DFT results

InSc2Se [P63/mmc], (11-20) surface, 9.1 Å thick by DFT (PBEsol) -> surface energy per unit area 1.06 J m⁻²
Ag2RhSr4 [C2/m], (110) surface, 8.8 Å thick by DFT (PBEsol) -> surface energy per unit area 0.62 J m⁻²